| formula | case | method | remark | result |
|---|---|---|---|---|
| bare W(110) | reaction Hf(NMe2)4 → C8H23HfN4* + H* (by C-H scission; Hf(NMe2)4 = tetrakis(dimethylamido)hafnium) at a full inhibitor layer of dichlorodimethylsilane (bound by SiMe2Cl2 → SiC2H6* + 2 Cl*; 2.0 per nm²), 1.48 nm² cell | rev-vdW-DF2//r2SCAN+rVV10 | not checked against measurements; the inhibitors move aside, over an unknown barrier | ETS − E(separated reactants) -0.10 eV; activation barrier from the adsorbed state 0.54 eV; shift of the transition-state energy by the inhibitor, inhibited less uninhibited surface, each at its best site 2.94 eV; ΔEr for forming the adsorbed products from the non-interacting reactants -0.67 eV |
| a-HfO2 slab with 6.7 surface OH per nm² | H2O adsorbed on a full inhibitor layer of butyl(dimethylamino)dimethylsilane (bound by SiMe2(nBu)(NMe2) + H* → SiC6H15* + C2H7N; 2.5 per nm²), surface cell area 1.19 nm², p = 10 Pa | transition-state theory on rev-vdW-DF2//r2SCAN+rVV10 | r2SCAN+rVV10 missed its lab check on layers' densities and losses; one patch of a glass that a learned potential made | log10 of the fractional coverage of physisorbed or chemisorbed intact molecules in equilibrium with the gas at 250 °C, not counting reactions -3.9 |